Crystal  Case  Method  Remark  Result
splitting of adsorbed cyclo[CH(SiCl2)CHCHCHCH] into surface-bound Cp and SiCl2 fragments on the RhSi(011) slab terminated by silicon (MnP-type phase, cell edges b < a < c)  -  rev-vdW-DF2  this method missed its lab check  E_a from the adsorbed reactant 0.96 eV
decomposition of surface-bound CH3CNC to surface-bound CH2CNC and hydrogen adatom on Ru(10-15)  -  RPBE//rev-vdW-DF2  -  E_a from the adsorbed reactant 0.69 eV
decomposition of surface-bound CHCHCHCCCHO to surface-bound CCHCHCCCHO and hydrogen adatom on Ir(211)  -  r²SCAN+rVV10//rev-vdW-DF2  the same calculation in rev-vdW-DF2 missed its lab check  E_a from the adsorbed reactant 0.53 eV
*SiBrI2 → *SiBrI + *I on t-WSi2(112) (tetragonal phase, Si-terminated)  -  optB88-vdW//rev-vdW-DF2  the same calculation in rev-vdW-DF2 missed its lab check  E_a from the adsorbed reactant 0.01 eV
reaction Ti(C6H6)2* → Ti(cyclo[CCHCHCHCHCH])(C6H6)* + H* on Al-terminated γ-TiAl(110)  -  r²SCAN+rVV10//rev-vdW-DF2  the same calculation in rev-vdW-DF2 missed its lab check; the energy of spin polarization is rev-vdW-DF2's; the barrier may be too low, as DFT didn't follow the whole path; the slab's lower magnetic state isn't used  E_a from the adsorbed reactant 0.74 eV; transition-state energy referenced to the vapour-phase reactant -0.01 eV
bond-breaking step SiF2* → SiF* + F* on silicon-precovered molybdenum (110), 14.3 Si nm⁻²  1.12 nm² surface supercell  r²SCAN+rVV10//rev-vdW-DF2  the same calculation in rev-vdW-DF2 missed its lab check on clean surfaces' barriers; the saddle has no imaginary mode on a rigid slab  E_a from the adsorbed reactant 0.76 eV; E_a of the reverse step, with the products adsorbed apart as the reference 0.80 eV; transition-state energy referenced to the vapour-phase reactant -1.36 eV; change in transition-state energy from the clean surface, with both energies relative to the gas 1.18 eV
elementary step cyclo[C(CCH3)CHCHCHCH]* → cyclo[C(CCH3)CCHCHCH]* + H* on the Al/Ni-terminated NiAl(110) surface  -  optB88-vdW//rev-vdW-DF2  the same calculation in rev-vdW-DF2 missed its lab check  E_a from the adsorbed reactant 0.57 eV
decomposition of SiH2Cl* into SiHCl* and H* over the Mo/Si-terminated (110) facet of MoSi2 in its tetragonal phase  -  RPBE//rev-vdW-DF2  -  E_a from the adsorbed reactant 0.32 eV
the reaction RhCl(CO)* → RhCl* + CO* on Rh(111) precovered with 7.9 O per nm²  1.01 nm² cell  r²SCAN+rVV10//rev-vdW-DF2  the same calculation in rev-vdW-DF2 missed its lab check on clean surfaces' barriers; the layer rearranges into a higher form than its reference, and a lower one may exist; the barrier may be too high, as the path starts above the reactants' lowest state; the search may have missed a lower arrangement of the layer; the slab's lower magnetic state isn't used  E_a from the adsorbed reactant 1.09 eV; E_a of the reverse step, with the products adsorbed apart as the reference 0.74 eV
decomposition of surface-bound C2H2 to surface-bound CHC and hydrogen adatom on Ni(111)  -  r²SCAN+rVV10//rev-vdW-DF2  the same calculation in rev-vdW-DF2 missed its lab check  E_a from the adsorbed reactant 1.13 eV; transition-state energy referenced to the vapour-phase reactant -1.87 eV
the reaction CH3CCHCCH* → CH3CCHC* + CH* on Ni/Si-terminated NiSi(111)  -  rev-vdW-DF2  this method missed its lab check  E_a from the adsorbed reactant 1.70 eV
conversion of Co(CH3CH(CH3)NC(CH2)NCH(CH3)CH3) to Co plus CH3CH(CH3)NC(CH2)NCH(CH3)CH3 (all adsorbed) on a CoSi2(111) slab terminated by Si atoms  -  rev-vdW-DF2  this method missed its lab check; the saddle has no imaginary mode on a rigid slab; DFT didn't follow the whole path; the saddle is mainly another motion than the bond's breaking  E_a from the adsorbed reactant 1.24 eV